Simulation summary

AlNbO4 in F-43m, F substituting for O, 1 in 16
functional: DFT-PBEsol
total spin moment per cell: 1 μ_B

Mg₂Cd₂S₃Te in P3m1, no. 156
functional: PET-OMat-S (machine-learned potential)
enthalpy of formation: -0.92 eV atom⁻¹

YMnAl₃ in Pm-3m, no. 221
functional: DFT-r2SCAN
B0: 95 GPa

RuCo2NiPtAl5 in Amm2
functional: DFT-PBEsol
near-Fermi-level density of states (DOS, window half-width ≈ 0.4 eV): 0.444 states/eV per atom
E_mix (ref. RuCo₂Ni₂Al₅ and RuCo₂Pt₂Al₅, both Amm2): 11.01 meV per atom

NbNi₈, (100) film, thickness ≈ 11 Å, indexed as {110} in the underlying cubic cell
functional: DFT-HSE06
computed band gap: 0.00 eV

CuAuSn in F-43m, no. 216, neutral tin vacancy (VSn), 24-atom cell, chemical potentials of the pure elements
functional: PET-OMat-S (machine-learned potential)
E_form: 1.66 eV

ScCu₆Si₂ in P4/mmm, no. 123
functional: DFT-HSE06
near-Fermi-level density of states (DOS, window half-width ≈ 0.4 eV): 0.280 states/eV per atom

Ti5Nb3CN7 in Cm, Zr substituting for Ti (site 3 of 4), 1 in 10
functional: DFT-HSE06
remark: doubtful: it includes the strain energy of another functional's geometry
substitutional energy: 0.11 eV

Zr₃SnO₈ in P-43m, no. 215, bismuth substituting for tin (BiSn), substituted fraction x = 1/4
functional: DFT (LDA)
total spin moment per cell: 1 μ_B
largest single-site spin moment (m_max): 0.253 μ_B

Cs₂RbK₂LiBi₂ in R3m, no. 160
functional: DFT-HSE06
atomic volume: 43.9 A^3/atom

(010) Hg₄ZnSe₄Te surface in Imm2, no. 44, 8.7 Å slab
functional: DFT-PBEsol
EA: 4.60 eV

(100) Zr₈N₃O₂ surface in C2/m, no. 12, 15.6 Å slab
functional: DFT-PBEsol
near-Fermi-level density of states (DOS, window half-width ≈ 0.2 eV): 0.737 states/eV per atom